Calculated properties

## orthorhombic OsTiSr4O8 (space group Cmmm)
r2SCAN meta-GGA results
magnitude of the Os spin magnetic moment with spin-orbit coupling: 0.87 μ_B
total spin magnetic moment with spin-orbit coupling: 1.87 μB per formula unit

## rhombohedral MoTl2NaCl6 (space group R-3m)
r²SCAN+U+rVV10 results
magnitude of the Mo spin magnetic moment with spin-orbit coupling: 2.12 μ_B

## Ta6MoFe (space group I4/mmm)
r2SCAN meta-GGA results
magnitude of the Fe spin magnetic moment with spin-orbit coupling: 1.66 μ_B

## monoclinic Pu2C2Cl (space group C2/c)
r2SCAN meta-GGA results
magnitude of the Pu spin magnetic moment with spin-orbit coupling: 4.08 μ_B

## monoclinic NiZn2SbO6 (space group P21/m)
r²SCAN+U results
magnitude of the Ni spin magnetic moment with spin-orbit coupling: 1.16 μ_B

## monoclinic FeYTlCl6 (space group C2)
r²SCAN+U+rVV10 results
magnitude of the Fe spin magnetic moment with spin-orbit coupling: 3.62 μ_B
total spin magnetic moment with spin-orbit coupling: 4.00 μB per formula unit

## monoclinic NpAg2Na2Te4 (space group C2/m)
r²SCAN+rVV10 results
magnitude of the Np spin magnetic moment with spin-orbit coupling: 3.17 μ_B

## TlMgPuCl6 (space group P-31c)
r²SCAN+rVV10 results
magnitude of the Pu spin magnetic moment with spin-orbit coupling: 4.55 μ_B
total spin magnetic moment with spin-orbit coupling: 4.86 μB per formula unit

## orthorhombic PuCe2N4 (space group Pbam)
r2SCAN meta-GGA results
magnitude of the Ce spin magnetic moment with spin-orbit coupling: 0.18 μ_B
magnitude of the Pu spin magnetic moment with spin-orbit coupling: 3.23 μ_B
total spin magnetic moment with spin-orbit coupling: 3.80 μB per formula unit

## tetragonal Pt2RhV (space group P4/mmm)
r2SCAN meta-GGA results
magnitude of the V spin magnetic moment with spin-orbit coupling: 1.36 μ_B
magnitude of the Rh spin magnetic moment with spin-orbit coupling: 0.45 μ_B
magnitude of the Pt spin magnetic moment with spin-orbit coupling: 0.17 μ_B
total spin magnetic moment with spin-orbit coupling: 0.69 μB per formula unit

## CsEuAg2Te4 (space group P4mm)
r²SCAN+rVV10 results
magnitude of the Eu spin magnetic moment with spin-orbit coupling: 6.76 μ_B
total spin magnetic moment with spin-orbit coupling: 6.67 μB per formula unit

## Bi4Al7CrO18 (space group P2)
r²SCAN+U results
magnitude of the Cr spin magnetic moment with spin-orbit coupling: 2.40 μ_B
total spin magnetic moment with spin-orbit coupling: 2.99 μB per formula unit

## CaCuTeO5 (space group C2/c)
r²SCAN+U results
magnitude of the Cu spin magnetic moment with spin-orbit coupling: 0.71 μ_B

## FeWO4 (space group Cmmm)
r²SCAN+U results
magnitude of the Fe spin magnetic moment with spin-orbit coupling: 4.00 μ_B
magnitude of the W spin magnetic moment with spin-orbit coupling: 0.45 μ_B

## TlMnNpCl6 (space group P-31c)
r²SCAN+U+rVV10 results
magnitude of the Mn spin magnetic moment with spin-orbit coupling: 4.49 μ_B
magnitude of the Np spin magnetic moment with spin-orbit coupling: 3.55 μ_B
total spin magnetic moment with spin-orbit coupling: 1.11 μB per formula unit

## cubic EuLiFr2Cl6 (space group Fm-3m)
r²SCAN+rVV10 results
magnitude of the Eu spin magnetic moment with spin-orbit coupling: 6.09 μ_B
total spin magnetic moment with spin-orbit coupling: 5.98 μB per formula unit

## Fe3Pt5 (space group C2/c)
r2SCAN meta-GGA results
magnitude of the Pt spin magnetic moment with spin-orbit coupling: 0.40 μ_B
total spin magnetic moment with spin-orbit coupling: 11.68 μB per formula unit

## cubic Hf4Cu3SrO12 (space group Im-3)
r2SCAN meta-GGA results
magnitude of the Cu spin magnetic moment with spin-orbit coupling: 0.66 μ_B

## triclinic Hg2MgAgF8 (space group P-1)
r2SCAN meta-GGA results
magnitude of the Ag spin magnetic moment with spin-orbit coupling: 0.56 μ_B

## monoclinic PtCu4O5 (space group P2/m)
r2SCAN meta-GGA results
magnitude of the Cu spin magnetic moment with spin-orbit coupling: 0.53 μ_B
magnitude of the O spin magnetic moment with spin-orbit coupling: 0.08 μ_B

## tetragonal PuPaCdO6 (space group P42nm)
r²SCAN+U results
magnitude of the Pu spin magnetic moment with spin-orbit coupling: 2.60 μ_B
total spin magnetic moment with spin-orbit coupling: 2.85 μB per formula unit

## Cs3AcPu2Te6 (space group C2/m)
r²SCAN+rVV10 results
magnitude of the Pu spin magnetic moment with spin-orbit coupling: 4.81 μ_B

## orthorhombic FeMoWB2 (space group Imm2)
r2SCAN meta-GGA results
magnitude of the Fe spin magnetic moment with spin-orbit coupling: 1.73 μ_B

## Eu2SnO4 (space group Pbam)
r2SCAN meta-GGA results
magnitude of the Eu spin magnetic moment with spin-orbit coupling: 6.59 μ_B
total spin magnetic moment with spin-orbit coupling: 13.80 μB per formula unit